First-principles data

Si (silicon), gallium–tin complex (GaSi–SnSi), μ_tot(q = 0) = 1 μB, μ_tot(q = -1) = 0 μB by HISS (remark: the pair isn't bound at some charges; such values missed their lab check) -> structural relaxation energy of the q = 0 state from the atomic positions of the q = -1 state 0.15 eV, dimensionless Huang–Rhys coupling constant S for the defect relaxing in charge state 0 from its charge -1 geometry 6.5, energy of the effective phonon mode at charge 0, 1D configuration coordinate for the 0/-1 transition 23 meV, structural relaxation energy of the q = -1 state from the atomic positions of the q = 0 state 0.19 eV, dimensionless Huang–Rhys coupling constant S for the defect relaxing in charge state -1 from its charge 0 geometry 6.9, energy of the effective phonon mode at charge -1, 1D configuration coordinate for the 0/-1 transition 28 meV
GaN (gallium nitride), iron–vacancy complex (FeGa–VN), μ_tot(q = +2) = 4 μB, μ_tot(q = +1) = 5 μB by r2SCAN (remark: from an extrapolated curve; such values missed their lab check) -> structural relaxation energy of the q = +2 state from the atomic positions of the q = +1 state 0.74 eV, dimensionless Huang–Rhys coupling constant S for the defect relaxing in charge state +2 from its charge +1 geometry 39
HfO2 (space group Pca21), interstitial O, net spin 0 μB at charge +2 and 1 μB at charge +1, in a metastable form at charge +2 by HSE06 (remark: one charge is never the lowest (negative U); from an extrapolated curve; such values missed their lab check) -> structural relaxation energy of the q = +2 state from the atomic positions of the q = +1 state 1.52 eV
antiferrodistortive strontium titanate, substitutional copper impurity at the titanium site (CuTi), total magnetization (μB): 1 for q = 0, 2 for q = -1, metastable minimum for q = 0 by DD-r2SCAN (remark: may be a broken-symmetry spin state; depends on the cell's size; may include a distortion of the host itself; from an extrapolated curve; such values missed their lab check) -> structural relaxation energy of the q = -1 state from the atomic positions of the q = 0 state 1.15 eV, dimensionless Huang–Rhys coupling constant S for the defect relaxing in charge state -1 from its charge 0 geometry 29